Calculations on Ge-site Sn (Sn_Ge) in Sc3ZnAl3Ge2 [No. 157] (site fraction 1/6) with PBEsol yield a density of states within about 0.4 eV of the Fermi level of 0.473 states/eV per atom. Calculations on N-site S (S_N) (site 1 of 2) in Sc10Ge4N3 [No. 139] (site fraction 1/6) with optB88-vdW yield a density of states within about 0.4 eV of the Fermi level of 0.698 states/eV per atom. Calculations on HfCoAl [No. 157] with HSE03 yield a density of states within about 0.4 eV of the Fermi level of 0.546 states/eV per atom. Calculations on MnFe3Co4Ni8 [No. 25] with LDA yield a density of states within about 0.4 eV of the Fermi level of 1.129 states/eV per atom, a spin polarisation near the Fermi level of -13.85 % and a largest spin moment on one atom of 2.806 μB. With rVV10, we obtain for NbW2S4Te2 [No. 1] a density of states within about 0.4 eV of the Fermi level of 0.460 states/eV per atom. Calculations on a neutral Hf vacancy (site 3 of 3) in Hf5ZrN5 [C2/m] (33-atom cell) with r2SCAN+SOC yield a density of states within about 0.4 eV of the Fermi level of 0.337 states/eV per atom. Calculations on Nb14MoRh [No. 123] with BEEF-vdW yield a density of states within about 0.4 eV of the Fermi level of 1.075 states/eV per atom. With LDA, we obtain for Pt9Pd2Au [No. 123] a density of states within about 0.4 eV of the Fermi level of 1.507 states/eV per atom. With rev-vdW-DF2, we obtain for V2MoSe6 [No. 2] a density of states within about 0.4 eV of the Fermi level of 0.462 states/eV per atom. With r²SCAN, we obtain for a neutral N vacancy (V_N) in Y4CNSe2 [No. 10] (cell size N_atoms = 32) a density of states within about 0.4 eV of the Fermi level of 0.290 states/eV per atom. Calculations on Zr2TaSnSe8 [Pm] with HISS yield a density of states within about 0.4 eV of the Fermi level of 0.173 states/eV per atom. With TASK, we obtain for a neutral Pt vacancy (V_Pt) in YPt2Al [No. 166] (cell size N_atoms = 32) a density of states within about 0.4 eV of the Fermi level of 0.429 states/eV per atom. With HSE06, we obtain for a neutral In vacancy in Sc4InGaN2 [P-6m2] (32-atom cell) a density of states within about 0.4 eV of the Fermi level of 0.434 states/eV per atom. Calculations on Se-site Br (Br_Se) in Y8SiTe3Se3 [No. 166] (site fraction 1/6) with r2SCAN+SOC yield a density of states within about 0.4 eV of the Fermi level of 0.432 states/eV per atom. With LDA, we obtain for Cr3Si-type Nb3Si a density of states within about 0.4 eV of the Fermi level of 1.114 states/eV per atom. With HSE06, we obtain for neutral antisite Nb on the Ti sublattice (Nb_Ti) in TiNb2 [No. 139] (cell size N_atoms = 27) a density of states within about 0.4 eV of the Fermi level of 1.270 states/eV per atom. With vdW-DF-C09, we obtain for Pd2CuAl4 [P4/mmm] a density of states within about 0.4 eV of the Fermi level of 0.299 states/eV per atom. Calculations on Sc2SbBi [Pbcm] with N12 yield a density of states within about 0.4 eV of the Fermi level of 0.336 states/eV per atom. Calculations on Al-site Hg (Hg_Al) (7-fold site) in Sr3Au2Al7 [No. 12] (site fraction 1/21) with PBEsol yield a density of states within about 0.4 eV of the Fermi level of 0.428 states/eV per atom. With GFN1-xTB (tight binding), we obtain for Ti-site Cu (Cu_Ti) in NiAs-type TiS (site fraction 1/18) a density of states within about 0.4 eV of the Fermi level of 3.128 states/eV per atom. With HSE06, we obtain for Te substituting for P in Ta4CoP [I422] (1 in 4) a density of states within about 0.4 eV of the Fermi level of 0.362 states/eV per atom. With vdW-DF2, we obtain for ZnAl5S8 [No. 119] a density of states within about 0.4 eV of the Fermi level of 0.169 states/eV per atom. With r2SCAN+SOC, we obtain for a neutral Se vacancy (site 2 of 2) in Y4SiSe3 [I4/mmm] (32-atom cell) a density of states within about 0.4 eV of the Fermi level of 0.357 states/eV per atom. With r²SCAN, we obtain for a neutral Co vacancy (next to 8 Co and 4 Cu) in Co5Cu3 [Fmm2] (32-atom cell) a density of states within about 0.4 eV of the Fermi level of 0.746 states/eV per atom, a spin polarisation near the Fermi level of -62.52 %, a net spin moment of the cell of 35.41 μB and a largest spin moment on one atom of 1.986 μB. With MS-B86bl, we obtain for NbMoPtAl5 [Pmm2] a density of states within about 0.4 eV of the Fermi level of 0.440 states/eV per atom. Calculations on a neutral interstitial O atom (O_i) in Ti6In2N [No. 164] (cell size N_atoms = 27) with HISS yield a density of states within about 0.4 eV of the Fermi level of 0.629 states/eV per atom. With r2SCAN+SOC, we obtain for Hf6CN [No. 163] a density of states within about 0.4 eV of the Fermi level of 0.662 states/eV per atom. With AM05, we obtain for Au substituting for Ni (6-fold site) in LaNiIn [P31m] (1 in 9) a density of states within about 0.4 eV of the Fermi level of 0.714 states/eV per atom. With r²SCAN, we obtain for Mn-site Cd (Cd_Mn) in TiMoMn4 [No. 216] (site fraction 1/16) a density of states within about 0.4 eV of the Fermi level of 1.266 states/eV per atom. Calculations on Hf3Cu [No. 123] with r²SCAN yield a density of states within about 0.4 eV of the Fermi level of 0.862 states/eV per atom. Calculations on S-site Cl (Cl_S) (site 2 of 2) in Sc6Se2S3 [No. 12] (site fraction 1/9) with PBEsol yield a density of states within about 0.4 eV of the Fermi level of 0.540 states/eV per atom. Calculations on a neutral Ca vacancy (7-fold site) in Ca5Bi3O12 [P-62m] (40-atom cell) with PBEsol yield a density of states within about 0.4 eV of the Fermi level of 0.022 states/eV per atom.